Calculated properties

We ran LAK on r2SCAN geometries on a Zn atom (bonded to 4 O; 3.28 Å from the defect) at an O vacancy (charge 0; the missing O was bonded to 1 Ga and 2 Zn; nearest metals Zn at 1.7 Å, Ga at 1.9 Å, Zn at 2.5 Å, Zn at 3.3 Å and Ga at 3.8 Å) in low-density non-crystalline InGaZnO4 (mass density 5.53 g/cm³) (remark: such values missed their lab check; a learned potential made the glass; it may ionize in a larger cell) and found that its nuclear quadrupole coupling constant C_Q of ⁶⁷Zn is 30.4 MHz.